Computed values

compound	space group	system	functional	remark	E_form [eV]	expt.
ordered MoSe0.5Te1.5	No. 156	neutral tellurium vacancy defect (site 2 of 3), 24-atom cell, from the pure elements	vdW-DF	doubtful: it includes the strain energy of another functional's geometry	1.88	-
CaCN2	R-3m	neutral N-on-C antisite, 32-atom cell, from the pure elements	DFT-PBE	-	3.64	-
PtSeTe	P3m1	neutral Pt vacancy, 27-atom cell, from the pure elements	PET-OMAD-S (machine-learned potential)	-	2.25	-
antiperovskite Ti3TlN	-	neutral thallium vacancy defect, 35-atom cell, from the pure elements	DFT-PBEsol	doubtful: it includes the strain energy of another functional's geometry	2.61	-
Fe2Co3Ni3	No. 115	neutral interstitial hydrogen atom, 32-atom cell, from the pure elements	DFT (LDA)	-	-0.20	-
Ga3Al2As2Sb3	No. 8	neutral antisite antimony on the arsenic sublattice, 30-atom cell, from the pure elements	DFT-PBE	doubtful: it includes the strain energy of another functional's geometry	0.64	-
cubic perovskite potassium magnesium hydride	-	neutral magnesium vacancy defect, 40-atom cell, from the pure elements	DFT-PBE	doubtful: it includes the strain energy of another functional's geometry	5.40	-
Zn6S3SeTe2	No. 25	neutral sulfur vacancy defect (site 1 of 3), 24-atom cell, from the pure elements	DFT-PBEsol	-	3.25	-
Ga3Al2P4As	No. 44	neutral gallium vacancy defect (next to 2 As and 2 P), 30-atom cell, from the pure elements	optB88-vdW	doubtful: it includes the strain energy of another functional's geometry	3.55	-
YLu2F9	No. 164	neutral lutetium vacancy defect, 36-atom cell, from the pure elements	SevenNet-0 (machine-learned potential)	-	17.30	-
ZnAl2S4	Fd-3m	neutral O interstitial, 28-atom cell, from the pure elements	WC	doubtful: it includes the strain energy of another functional's geometry	-0.62	-
ordered MoS1.25Se0.75	No. 156	neutral selenium vacancy defect (site 3 of 3), 36-atom cell, from the pure elements	DFT (LDA)	doubtful: it includes the strain energy of another functional's geometry	2.84	-
simple cubic germanium	No. 221	neutral germanium vacancy, 32-atom cell, from the pure elements	MACE-MPA-0 (machine-learned potential)	-	0.57	Ge (Fd-3m): vacancy formation energy = 2 eV (quenching)
ScTaFeCo	No. 99	neutral scandium vacancy defect, 32-atom cell, from the pure elements	DFT-PBE	-	2.65	-
SnGeS2Se2	No. 12	neutral tin vacancy defect, 36-atom cell, from the pure elements	rev-vdW-DF2	doubtful: the cell, or its vacuum, may be too small for this result	2.95	-
In6AlAs7	No. 1	neutral arsenic vacancy defect (site 2 of 7), 28-atom cell, from the pure elements	SCAN	doubtful: it includes the strain energy of another functional's geometry	2.59	-
TiAgAl2	No. 123	neutral aluminum vacancy defect, 32-atom cell, from the pure elements	PET-OMat-S (machine-learned potential)	-	1.72	-
ZnS	Cm	neutral Zn vacancy (site 6 of 7), 42-atom cell, Zn-rich	DFT-PBEsol	-	4.12	-
kesterite Cu2ZnSnSe4	I-4	neutral Cu vacancy (site 2 of 2), 32-atom cell, from the pure elements	PET-MAD-S 1.6 (machine-learned potential)	-	0.35	-
AlBNP	No. 156	neutral boron vacancy defect, 36-atom cell, from the pure elements	DFT (r2SCAN)	doubtful: it includes the strain energy of another functional's geometry	3.83	-
TiTaSi2	No. 166	neutral titanium self-interstitial, 28-atom cell, from the pure elements	LAK	doubtful: it includes the strain energy of another functional's geometry	0.92	-
Ti2Si3C5	No. 160	neutral carbon vacancy defect (site 4 of 5), 40-atom cell, from the pure elements	SevenNet-l3i5+D3(BJ) (machine-learned potential)	-	0.72	-
Cs4Au6S5	P31m	neutral S vacancy (3-fold site), 30-atom cell, from the pure elements	PET-MAD-S 1.6 (machine-learned potential)	-	1.92	-
breithauptite (NiSb)	P63/mmc	neutral Ni vacancy, 48-atom cell, Sb-rich	DFT (r2SCAN)	-	0.12	-
Mg2Sn	P-62m	neutral Mg vacancy (next to 6 Mg and 6 Sn), 36-atom cell, Sn-rich	DFT (LDA)	-	0.29	-
Ga2AlAsSb2	No. 8	neutral gallium vacancy defect (site 3 of 4), 36-atom cell, from the pure elements	DFT (r2SCAN)	doubtful: it includes the strain energy of another functional's geometry	2.82	-
GeSi2N4	P21/m	neutral Cu interstitial, 28-atom cell, from the pure elements	DFT-PBEsol	-	3.79	-
In5Ga2AlSb8	No. 38	neutral interstitial lithium atom, 32-atom cell, from the pure elements	DFT (r2SCAN)	doubtful	-0.16	-
chromium diselenide (CrSe2)	No. 194	neutral selenium vacancy defect, under +1% of biaxial strain in the (0001) plane, 24-atom cell, Se-rich	DFT (LDA)	doubtful: it includes the strain energy of another functional's geometry	2.87	-
TaWC	P3m1	neutral W vacancy, 27-atom cell, from the pure elements	PET-OMat-S (machine-learned potential)	-	2.92	-
SiGe	P3m1	neutral Ge interstitial, 32-atom cell, Ge-rich	MACE-MPA-0 (machine-learned potential)	-	2.65	-
WMo3Se3S3Te2	No. 6	neutral tellurium vacancy defect (next to 1 Mo and 2 W), 24-atom cell, from the pure elements	r2SCAN+rVV10	doubtful: it includes the strain energy of another functional's geometry	2.04	-